DFT results

4H-SiC, V_Si-F_i pair, 4H polytype, charge -2, spin 1/2, on the quasi-cubic site of Si, about Cs symmetry, nucleus: C with 3 Si at 1.77 Å, 3.55 Å from the atom with the most spin, mean of 2 alike; hybrid DFT (HSE06); ¹³C Fermi contact term a 9.01 MHz; ¹³C anisotropic hyperfine parameter b (A∥ = a + 2b) 5.24 MHz; local spin population from Voronoi analysis 0.052 electrons; net s-electron spin within the atom's projector augmented-wave sphere 0.002 electrons; PAW-sphere p spin population of the atom 0.028 electrons